## GeSi2O6 [No. 21]
AM05 results
CBM effective mass: 0.54 m_e

## AsI3 [No. 148]
PBEsol+D3 results
CBM effective mass: 0.68 m_e

## BN [No. 187], (0001)-plane biaxial strain: -1.5%
GLLB-SC results
CBM effective mass: 0.79 m_e

## ordered Hf0.5Zr0.5O2 [No. 115], uniaxial [001] strain of +3%, laterally clamped
DFT-PBE results
CBM effective mass: 0.97 m_e

## K8SeO3 [No. 221]
DFT-PBE results
CBM effective mass: 0.37 m_e

## BiAsSe2Te, 2D form, biaxial strain ε∥ = +2%
DFT-PBE results
CBM effective mass: 0.09 m_e

## Zr3Se2S4 [No. 2], (001)-plane biaxial strain: +1%
r2SCAN+D3(BJ) results
remark: doubtful
CBM effective mass: 0.66 m_e

## NaAlH4 [No. 137]
mBJ results
CBM effective mass: 0.77 m_e